Relaxed structures from a DFT study of these cases:
- bulk polar (Pca21) ZrO2; stress-free
- bulk fcc Al; stress-free
- a shorted capacitor of polar (Pca21) ZrO2 (001) between Al(110) electrodes; 8 cation planes thick, fcc Al strained to fit the film, abrupt single-domain model

They can include metastable forms, forms that only their symmetry keeps from distorting, and reference structures, such as a clean host or a free molecule. Many lattices were held, and may come from another functional. Learned potentials proposed many of the starting structures, and made any amorphous part.

A periodic stack of film and electrode (56 Al, 96 O and 48 Zr atoms), relaxed in r2SCAN+rVV10 with its third lattice vector free:
200
Lattice="5.2694 0 0 0 15.1772 0 -2.0093 -2.1714 32.5444" pbc="T T T"
Zr 5.139 5.228 0.028
O 3.384 6.25 0.618
O 3.382 11.262 0.593
O 0.774 11.858 0.644
O 0.767 6.903 0.687
O 3.415 1.132 0.849
O 0.78 1.743 0.833
O 4.048 3.771 1.081
O 1.439 4.178 1.093
O 4.08 13.898 1.131
O 4.048 8.869 1.247
O 1.441 14.305 1.212
O 1.412 9.271 1.252
Zr 2.779 5.207 2.413
Zr 0.163 12.926 2.444
Zr 2.796 0.137 2.527
Zr 0.133 2.788 2.481
Zr 0.183 7.877 2.521
Zr 2.815 10.284 2.489
O 4.562 6.176 3.161
O 1.94 6.872 3.214
O 4.587 11.234 3.187
O 1.946 11.956 3.186
O 4.535 1.16 3.307
O 1.892 1.796 3.281
O 3.809 3.842 3.693
O 1.191 4.194 3.693
O 3.857 13.919 3.727
O 1.195 14.29 3.749
O 3.864 8.876 3.761
O 1.24 9.26 3.766
Zr -0.152 0.125 5.046
Zr 2.472 2.828 5.018
Zr -0.165 5.185 4.998
Zr 2.482 7.892 5.042
Zr -0.156 10.238 5.038
Zr 2.473 12.948 5.025
O 3.345 6.188 5.735
O 0.694 6.89 5.721
O 3.334 11.232 5.722
O 0.703 11.943 5.73
O 3.339 1.136 5.768
O 0.717 1.821 5.782
O 4.059 3.82 6.272
O 1.418 4.208 6.274
O 4.051 8.871 6.305
O 1.412 9.253 6.305
O 4.05 13.929 6.282
O 1.422 14.31 6.29
Zr 2.793 0.142 7.566
Zr 0.168 2.837 7.569
Zr 2.805 5.189 7.562
Zr 0.167 7.877 7.577
Zr 2.801 10.241 7.57
Zr 0.161 12.94 7.562
O 4.569 1.135 8.279
O 1.927 1.834 8.308
O 4.574 6.179 8.284
O 1.948 6.896 8.265
O 4.572 11.232 8.27
O 1.946 11.953 8.251
O 3.856 3.819 8.84
O 1.224 4.21 8.843
O 3.861 8.869 8.845
O 1.228 9.257 8.848
O 3.854 13.937 8.814
O 1.217 14.316 8.818
Zr -0.158 0.135 10.088
Zr 2.465 2.847 10.125
Zr -0.169 5.179 10.13
Zr 2.474 7.889 10.122
Zr -0.169 10.229 10.114
Zr 2.474 12.942 10.085
O 0.681 11.961 10.745
O 3.334 1.131 10.806
O 0.698 1.828 10.844
O 3.324 6.176 10.832
O 0.688 6.909 10.791
O 3.329 11.242 10.826
O 4.038 13.944 11.338
O 1.404 14.31 11.345
O 4.039 3.805 11.398
O 1.404 4.209 11.405
O 4.032 8.869 11.39
O 1.41 9.266 11.404
Zr 2.782 0.129 12.604
Zr 0.164 7.876 12.637
Zr 0.132 12.911 12.58
Zr 0.156 2.798 12.678
Zr 2.811 5.181 12.685
Zr 2.809 10.264 12.68
O -0.642 6.132 13.316
O -0.651 11.192 13.313
O 1.91 11.973 13.27
O -0.741 1.104 13.383
O 1.942 1.817 13.358
O 1.929 6.906 13.357
O 1.168 -0.889 13.89
O 3.876 3.768 13.95
O 3.881 8.821 13.943
O 3.813 13.906 13.875
O 1.251 4.188 13.956
O 1.216 9.267 13.972
Zr 2.37 12.989 15.146
Zr -0.254 -0.013 15.202
Zr 2.434 2.781 15.229
Zr -0.171 5.126 15.205
Zr 2.421 7.968 15.191
Zr -0.255 10.179 15.257
O 3.249 11.164 15.553
O 0.716 1.71 15.744
O 3.382 6.224 15.664
O 0.905 6.669 16.125
O 0.829 11.742 16.102
O 3.465 1.223 16.157
O 1.27 -0.883 16.446
O 3.861 13.816 16.404
O 3.867 3.888 16.475
O 1.237 4.037 16.514
O 1.22 9.148 16.545
O 3.879 8.811 16.568
Zr -0.272 2.387 17.393
Zr 2.492 5.456 17.358
Zr 2.37 10.683 17.459
Zr 0.048 13.026 17.768
Zr 0.055 7.938 17.856
Zr 2.811 -0.083 17.965
O -1.008 11.203 18.053
O -0.907 6.136 18.196
O 1.733 6.879 18.609
O 0.343 3.505 19.052
O 2.95 4.202 19.066
Al 0.215 0.266 19.346
Al 1.969 2.726 19.451
Al -0.706 4.878 19.466
Al -0.901 10.448 19.719
Al 1.81 12.725 19.872
Al 1.669 9.734 20.054
Al 1.75 6.853 20.398
Al -0.968 13.401 20.471
O 0.311 5.777 20.579
Al 2.744 0.571 20.909
Al 0.152 0.595 21.967
Al 3.052 11.352 22.042
Al 3.037 8.433 22.09
Al 0.358 8.578 22.097
Al 0.399 11.357 22.065
Al 0.354 5.224 22.281
Al 2.987 5.314 22.26
Al 1.695 2.841 22.374
Al -0.95 2.957 22.653
Al 1.711 -1.506 22.759
Al -0.931 -1.529 23.099
Al 3.029 0.809 23.757
Al -0.966 6.84 24.031
Al 1.667 6.909 23.974
Al -0.941 9.885 24.114
Al 1.705 9.864 24.107
Al 0.43 1.497 24.608
Al 2.946 4.197 24.816
Al 0.31 4.258 24.824
Al 0.407 12.226 24.894
Al 3.004 12.239 24.939
Al -0.913 -0.607 25.81
Al 1.717 -0.612 25.766
Al 0.363 8.287 25.985
Al 2.993 8.273 26.047
Al -0.957 5.884 26.657
Al 1.676 5.875 26.66
Al -0.937 10.62 26.814
Al 1.7 10.623 26.826
Al -0.939 2.908 26.93
Al 1.689 2.89 26.882
Al 0.377 12.947 27.707
Al 3.003 0.717 27.777
Al 3.012 13.021 27.831
Al 0.378 0.663 28.086
Al 0.431 4.522 28.748
Al 3.058 4.519 28.774
Al 3.015 9.049 28.752
Al 0.375 9.08 28.758
Al -0.911 6.798 29.49
Al 1.736 6.792 29.482
Al 1.697 11.208 29.528
Al -0.97 11.298 29.559
Al 1.819 2.383 29.913
Al 1.002 -1.479 30.15
Al -0.764 2.567 30.112
Al -1.623 0.12 30.172
O -0.407 -0.868 31.066
O 2.253 -0.557 31.073
O 1.526 12.163 31.128
O 1.759 6.841 31.271
O -0.878 6.915 31.28
O -1.106 11.685 31.295
Zr 3.147 -2.055 32.435
Zr 0.481 0.536 32.511
Zr 0.478 5.829 32.514
Zr 3.113 7.959 32.514
Zr 0.44 10.817 32.509
